DFT results

formula & system & method & remark & quadrupole coupling C_Q of ¹⁷O [MHz] & field-gradient asymmetry η \\
\hline
underdense amorphous InGaZnO4 of density 5.24 g/cm³ & O atom (bonded to 2 Ga and 1 Zn; 2.72 Å from the defect) at interstitial H (charge +1; as a hydroxyl; nearest metals In at 2.4 Å, In at 2.6 Å, Ga at 2.9 Å, Ga at 3.0 Å and Zn at 3.2 Å) & DFT (r2SCAN) & such values missed their lab check; a learned potential made the glass & 5.42 & 0.57 \\